fluorinated wurtzite ZnO(10-10), with 11.9 F per nm², surface O atom (bonded to 2 Zn, and to Ti of the adsorbate; 1.6 Å below the adsorbate-free surface's top heavy atom) beside reacted TiCl4 (split into Cl3Ti (on F, O and Zn) and Cl (on Zn)), coverage 0.75 per nm² by PBEsol ΔSCF on r²SCAN+rVV10 geometries (remark: its lab check passed, but had no case like this; the surface is metastable, as it has a lower form; other products may be lower) -> binding energy E<sub>b</sub> of the oxygen 1s level with respect to the vacuum level of the surface without adsorbates (calibrated to one measured line) 537.80 eV, XPS chemical shift of O 1s from the substrate component 0.61 eV
low-cristobalite SiO<sub>2</sub> (101) facet terminated by single silanols at 4.9/nm², surface O atom (bonded to H and Si, and to Al of the adsorbate; level with the adsorbate-free surface's top heavy atom) beside the adsorbed product of the step O-AlEt2* → O-Al(CH2CH2)* + C2H6 (earlier: AlEt3 monomer binds at O-H and loses Et as C2H6), θ = 0.61 nm⁻² by r²SCAN ΔSCF on r²SCAN+rVV10 geometries (remark: its lab check passed, but had no case like this; the product may have lower forms) -> binding energy E<sub>b</sub> of the oxygen 1s level with respect to the vacuum level of the surface without adsorbates (calibrated to one measured line) 540.32 eV, XPS chemical shift of O 1s from the substrate component 2.35 eV, ΔBE_initial(O 1s) vs. substrate peak 1.97 eV, core-hole screening contribution to the O 1s BE shift relative to the substrate signal 0.38 eV
hydroxylated monoclinic HfO2(001), with 7.6 bridging OH per nm², O atom (bonded to H and C; donating an H bond to O) of intact adsorbed HCOOH, coverage 0.95 per nm² by r²SCAN ΔSCF on r²SCAN+rVV10 geometries (remark: its lab check passed, but had no case like this; at best metastable, as a reacted form is lower) -> binding energy E<sub>b</sub> of the oxygen 1s level with respect to the vacuum level of the surface without adsorbates (calibrated to one measured line) 539.14 eV, XPS chemical shift of O 1s from the substrate component 3.83 eV, ΔBE_initial(O 1s) vs. substrate peak 2.13 eV, core-hole screening contribution to the O 1s BE shift relative to the substrate signal 1.70 eV
chlorinated rutile TiO2(110), with 2.6 terminal Cl and 2.6 bridging Cl per nm², O atom (bonded to Ru, and to Ti of the surface; one of 2 alike) of intact adsorbed RuO4, coverage 0.87 per nm² by PBEsol ΔSCF on r²SCAN+rVV10 geometries (remark: its lab check passed, but had no case like this; less sure, as electrons probably drifted into a level that the hole pulls down) -> binding energy E<sub>b</sub> of the oxygen 1s level with respect to the vacuum level of the surface without adsorbates (calibrated to one measured line) 538.08 eV, XPS chemical shift of O 1s from the substrate component 1.55 eV
hydroxylated α-Al2O3(0001), with 15.3 bridging OH per nm², surface O atom (bonded to H and Al, and to Ta of the adsorbate; donating 2 H bonds to O; 0.3 Å above the adsorbate-free surface's top heavy atom) beside intact adsorbed Ta(OEt)5, coverage 0.73 per nm² by r²SCAN ΔSCF on r²SCAN+rVV10 geometries (remark: its lab check passed, but had no case like this) -> binding energy E<sub>b</sub> of the oxygen 1s level with respect to the vacuum level of the surface without adsorbates (calibrated to one measured line) 536.08 eV, XPS chemical shift of O 1s from the substrate component 1.83 eV, ΔBE_initial(O 1s) vs. substrate peak 1.74 eV, core-hole screening contribution to the O 1s BE shift relative to the substrate signal 0.09 eV
orthorhombic Hf<sub>0.5</sub>Zr<sub>0.5</sub>O<sub>2</sub> sandwiched between W(001) electrodes, O atom (bonded to 2 Zr at 2.13 to 2.31 Å and 2 Hf at 2.17 to 2.30 Å; 3.5 Å from the defect's centre; 4.1 Å into the orthorhombic Hf0.5Zr0.5O2 from the electrode's outer plane that the polarization points away from) at interstitial H (1.5 Å into the orthorhombic Hf0.5Zr0.5O2 from the electrode's outer plane that the polarization points away from) in a stack by LAK ΔSCF on r²SCAN geometries (remark: atoms' shifts narrowly missed their lab check; one small model of the interface; the oxide's binding energies are probably too high) -> O 1s XPS peak position in binding energy (E<sub>F</sub> = 0, calibrated to one measured peak) 530.95 eV
amorphous Ta2O5 with 4.7 OH per nm², O atom (in C3H7AlO; bonded to C and Al) of the adsorbed product of the step O-H* + O-AlMe(OiPr)* → (O)2Al(OiPr)* + CH4 (earlier: AlMe2(OiPr) monomer binds at O-H and loses Me as CH4), coverage 0.79 per nm² by HSE06 ΔSCF on r²SCAN+rVV10 geometries (remark: its lab check passed, but had no case like this; one small patch, and a learned potential made the glass; the surface is metastable, as it has a lower form; the product may have lower forms) -> binding energy E<sub>b</sub> of the oxygen 1s level with respect to the vacuum level of the surface without adsorbates (calibrated to one measured line) 536.11 eV, XPS chemical shift of O 1s from the substrate component 0.79 eV
hydroxyl-covered monoclinic ZrO<sub>2</sub>(001) with a bridging OH density of 7.5 × 10¹⁴ cm⁻², O atom (in C9H21O3Ti; bonded to C and Ti, and to Zr of the surface) of the adsorbed product of the step O-H* + Ti(OiPr)4 → O-Ti(OiPr)3* + iPrOH, θ = 0.93 nm⁻² by HSE06 ΔSCF on r²SCAN+rVV10 geometries (remark: its lab check passed, but had no case like this; the product may have lower forms) -> binding energy E<sub>b</sub> of the oxygen 1s level with respect to the vacuum level of the surface without adsorbates (calibrated to one measured line) 536.19 eV, XPS chemical shift of O 1s from the substrate component 1.14 eV
silicon (100) surface (2×1) whose dimers each carry one hydrogen atom and one NH<sub>2</sub> group, with all the groups on the same side of the row, O atom (in CH2O2; bonded to C, and to Si of the surface) of reacted HCOOH (inserted into a surface Si-Si bond), θ = 0.85 nm⁻² by HSE06 ΔSCF on r²SCAN+rVV10 geometries (remark: other products may be lower) -> binding energy E<sub>b</sub> of the oxygen 1s level with respect to the vacuum level of the surface without adsorbates (calibrated to one measured line) 535.88 eV
hydroxylated (0001) surface of hexagonal La<sub>2</sub>O<sub>3</sub> with 10.0 OH groups per nm², surface O atom (bonded to H and 2 La, and to Al of the adsorbate; donating an H bond to O; 0.2 Å above the adsorbate-free surface's top heavy atom) beside the adsorbed product of the step O-H* + AlMe2Cl → O-AlMeCl* + CH4, θ = 0.83 nm⁻² by r²SCAN ΔSCF on r²SCAN+rVV10 geometries (remark: its lab check passed, but had no case like this; one of several forms of this termination; the surface is metastable, as it has a lower form; the product may have lower forms; a little less sure, as it converged slowly) -> binding energy E<sub>b</sub> of the oxygen 1s level with respect to the vacuum level of the surface without adsorbates (calibrated to one measured line) 535.21 eV
bare Cu(111) slab, O atom (bonded to H and Si, and to Cu of the surface) of intact adsorbed SiMe3(OH), θ = 1.14 nm⁻² by RPBE ΔSCF on r²SCAN+rVV10 geometries (remark: its lab check passed, but had no case like this) -> O 1s core-level binding energy (CLBE, Fermi-level reference, aligned to one measured peak) 532.34 eV